Simulation summary

When ordered AlAs0.25P0.75 (P6_3mc, no. 186) is calculated with r²SCAN, the calculated band-gap energy is 2.1 eV.

When BaNiC2 (P4/nmm, no. 129) is calculated with GGA-PBEsol, the shear modulus G is 23 GPa and the E-modulus is 62 GPa.

When ordered Hg0.75Zn0.25Se (I-42m, no. 121) is calculated with HSE, the cell volume per atom is 28 Å3/atom.

When PbBiAl2O5F (P4/m, no. 83) is calculated with r²SCAN, the formation energy per atom is -2.4 eV per atom.

We ran r²SCAN on perite PbBiO2Cl and found that its shear modulus G is 24 GPa and its E-modulus is 62 GPa.

We ran r²SCAN on V3GaSi5 (P3_121, no. 152) and found that its cell volume per atom is 13 Å3/atom.

When α-gallia (R-3c, no. 167) is calculated with a calculation of effective masses (r2SCAN on HSE06's structure, without spin-orbit coupling), the absolute CBM offset between spin channels is 0.00 eV, the energy separation to the next conduction band at the CBM is 3.98 eV, the minimum splitting between the top two valence bands near the VBM is 0.05 eV, the smallest principal effective mass of holes is 1.91 m₀, the hole effective mass in the heaviest direction is 1.94 m₀ and the absolute VBM offset between spin channels is 0.00 eV.

When a CuAlSn2P4(010) slab (Pmn2_1, no. 31) (slab: large) is calculated with the study of adsorption in HSE06 (starting from r2SCAN+rVV10's structures), the energy of adsorption of CO from the Heyd–Scuseria–Ernzerhof (HSE06) functional is -0.47 eV.

We ran r²SCAN on the (11-20) surface of Mn3FeCo4Sb2 (R-3m) and found that its electron work function is 4.5 eV.

When S2O5 (P1) is calculated with HSEsol, the formation energy per atom is -1.1 eV per atom.

When an ordered Mg0.5Hg0.5Te(11-20) slab (R3m, no. 160) is calculated with r2SCAN+rVV10, the ionisation energy is 5.5 eV.

When Pb2ZnSi2O7 (P4_2/mnm, no. 136) is calculated with r²SCAN, the cell volume per atom is 14 Å3/atom.

When KAg2VO4 (I4/mcm, no. 140) is calculated with r2SCAN+rVV10, the formation energy per atom is -1.6 eV per atom.

When Ti2Au2C (R-3m, no. 166) is calculated with r²SCAN, the net magnetization is 0.0 μ_B/atom.

When Ti3Co4Be7Si (Fm-3m, no. 225) is calculated with r²SCAN, the net magnetization is 0.0 μ_B/atom.

We ran r²SCAN on Ti2RuAg2 (I4/mmm, no. 139) and found that its cell volume per atom is 16 Å3/atom.

When Y2MgO2Se2 (R-3m) is calculated with r2SCAN+rVV10, the bulk elastic modulus is 101 GPa.

We ran r2SCAN+rVV10 on LiZnGaS3 (Cm) and found that its shear modulus G is 27 GPa and its E-modulus is 70 GPa.

We ran r²SCAN on Gd2Mg3Si3O12 (I4_1/acd, no. 142) (remark: the magnetic order is undecided) and found that its net magnetization is 0.0 μ_B/atom.

When AgCuCdGeSe4 (I-4, no. 82) is calculated with DD-r2SCANH with spin-orbit coupling, the bandgap difference (lowest direct − fundamental, DD-r2SCANH) is 0.00 eV.

We ran HSE on Ba2CaB2N4 (C2/m, no. 12) and found that its calculated smallest direct band-gap energy E_g,dir is 3.28 eV and its calculated E_g (with SOC) is 3.26 eV.

When Cu2V4O11 (C2/m) is calculated with r2SCAN+U+rVV10, the calculated band-gap energy is 0.6 eV.

When the (10-3) surface of Ti2VO6 (C2/m) is calculated with r2SCAN+rVV10, the E_surf is 0.8 J/m².

We ran r²SCAN on V8Os8Ir8Zn8H (Imm2) (no spin) and found that its calculated band-gap energy is 0.0 eV.

We ran HSE on K2Ba2(O2)3 (I213) and found that its calculated band-gap energy is 4.8 eV.

When TiV4W8Hg2 (C2/m) is calculated with r²SCAN, the cell volume per atom is 16 Å3/atom.

When IrSi2 (P-3m1, no. 164) is calculated with r²SCAN, the theoretical density is 8.39 g/cm^3, the signed distance to the hull of all other phases (positive above) is 190 meV atom⁻¹, the cohesive energy is 5.89 eV per atom and the N(E_F) is 0.41 per eV per atom.

We ran r2SCAN+U+rVV10 on TiGeO3 (R-3, no. 148) and found that its theoretical density is 4.05 g/cm^3 and its signed distance to the hull of all other phases (positive above) is 119 meV atom⁻¹.

When an Al2Si2O7(010) slab (Pnma, no. 62) is calculated with r²SCAN, the E_surf is 0.9 J/m².

We ran HSE06+D3 on Li2CdSiSe4 (I-42m) and found that its net magnetization is 0.0 μ_B/atom.

When Al5P3Te3 (P6_3, no. 173) is calculated with r²SCAN, the calculated band-gap energy is 1.7 eV.

We ran HSE on RuOsTe4 (P21/c) and found that its calculated smallest direct band-gap energy E_g,dir is 0.70 eV and its calculated E_g (with SOC) is 0.45 eV.